| Compound | Symmetry | Theory | Result |
|---|---|---|---|
| Hf3PdPt2Zn2Al | Amm2 | r²SCAN | field gradient Vzz (Pt) 38.9 ×10²¹ V/m²; field gradient's asymmetry (Pt) 0.06 |
| cubic Ir₃Sn₇ | Im3̄m | r²SCAN | field gradient Vzz (Ir) 0.81 ×10²¹ V/m²; field gradient's asymmetry (Ir) 0.00; quadrupole coupling size (Ir) 15.9 MHz; highest NQR line (Ir) 7.95 MHz |
| trigonal RbHgAsCl₆ | P312 | r²SCAN+rVV10 | field gradient Vzz (Hg) 2.84 ×10²¹ V/m²; field gradient's asymmetry (Hg) 0.00 |
| HgCoBr4 | P-42c | r²SCAN+U+rVV10 | field gradient Vzz (Hg) 1.00 ×10²¹ V/m²; field gradient's asymmetry (Hg) 0.00; quadrupole coupling size (Hg) 9.35 MHz; highest NQR line (Hg) 4.68 MHz |
| tetragonal Ru₂AuGa₃ | P4/mmm | r²SCAN | field gradient Vzz (Au) -20.8 ×10²¹ V/m²; field gradient's asymmetry (Au) 0.00; quadrupole coupling size (Au) 276 MHz; highest NQR line (Au) 138 MHz |
| tetragonal HfAu | P4/nmm | r²SCAN | field gradient Vzz (Au) -17.8 ×10²¹ V/m²; field gradient's asymmetry (Au) 0.00 |
| hexagonal Y₃Mg₃Ir₂Pd | P6̄2m | r²SCAN | field gradient Vzz (Ir) 16.9 ×10²¹ V/m²; field gradient's asymmetry (Ir) 0.00; quadrupole coupling size (Ir) 334 MHz; highest NQR line (Ir) 167 MHz |
| tetragonal Hf₂NbIr | P4/mmm | r²SCAN | field gradient Vzz (Hf) 3.15 ×10²¹ V/m²; quadrupole coupling size (Hf) 257 MHz; highest NQR line (Hf) 55.1 MHz |
| Mg8Au2Ga | Immm | r²SCAN | field gradient Vzz (Au) 5.12 ×10²¹ V/m²; field gradient's asymmetry (Au) 0.64; quadrupole coupling size (Au) 67.7 MHz; highest NQR line (Au) 36.1 MHz |
| trigonal CaMgPt₂Ga₂ | P3̄m1 | r²SCAN | field gradient Vzz (Pt) 16.0 ×10²¹ V/m²; field gradient's asymmetry (Pt) 0.00 |
| Fe3Pd2Pt2 | C2/m | r²SCAN | field gradient Vzz (Pt) 3.48 ×10²¹ V/m²; field gradient's asymmetry (Pt) 0.64 |
| orthorhombic Rh₄PtB₂ | Ima2 | r²SCAN | field gradient Vzz (Pt) 6.08 ×10²¹ V/m²; field gradient's asymmetry (Pt) 0.55 |
| hexagonal La₃PdPt₂Sn₃ | P6̄2m | r²SCAN | field gradient Vzz (Pt) 37.7 ×10²¹ V/m²; field gradient's asymmetry (Pt) 0.00 |
| orthorhombic Y₂C (diyttrium carbide) | Cmcm | r²SCAN | field gradient Vzz (C) 0.92 ×10²¹ V/m²; field gradient's asymmetry (C) 0.52 |
| tetragonal SrPt₂ZnGa | I4̄m2 | r²SCAN | field gradient Vzz (Pt) -15.6 ×10²¹ V/m²; field gradient's asymmetry (Pt) 0.38 |
| Ag2HgCdF8 | F222 | r²SCAN | field gradient Vzz (Hg) 4.08 ×10²¹ V/m²; field gradient's asymmetry (Hg) 0.66; quadrupole coupling size (Hg) 38.2 MHz; highest NQR line (Hg) 20.4 MHz |
| cubic LaPtSi | P2₁3 | r²SCAN | field gradient Vzz (Pt) 27.2 ×10²¹ V/m²; field gradient's asymmetry (Pt) 0.00 |
| rhombohedral NiAu₃As₈ | R3̄ | r²SCAN | field gradient Vzz (Au) -2.16 ×10²¹ V/m²; field gradient's asymmetry (Au) 0.35 |
| Sc2AuSn | I4/mmm | r²SCAN | field gradient Vzz (Au) -18.8 ×10²¹ V/m²; field gradient's asymmetry (Au) 0.00; quadrupole coupling size (Au) 248 MHz; highest NQR line (Au) 124 MHz |
| Ni4PtZn3 | Pmma | r²SCAN | field gradient Vzz (Pt) 3.78 ×10²¹ V/m²; field gradient's asymmetry (Pt) 0.41 |
| tetragonal Ir₃Pt | P4/mmm | r²SCAN | field gradient Vzz (Pt) 0.35 ×10²¹ V/m²; field gradient's asymmetry (Pt) 0.00 |
| tetragonal PdPtAuAl | P4mm | r²SCAN | field gradient Vzz (Au) 0.87 ×10²¹ V/m²; field gradient's asymmetry (Au) 0.00; quadrupole coupling size (Au) 11.5 MHz; highest NQR line (Au) 5.74 MHz |
| orthorhombic Ba₂RhIrN₂ | Pmmm | r²SCAN | field gradient Vzz (Ir) -57.6 ×10²¹ V/m²; field gradient's asymmetry (Ir) 0.09; quadrupole coupling size (Ir) 1136 MHz; highest NQR line (Ir) 569 MHz |
| tetragonal NiRhPt | I4mm | r²SCAN | field gradient Vzz (Pt) 4.23 ×10²¹ V/m²; field gradient's asymmetry (Pt) 0.00 |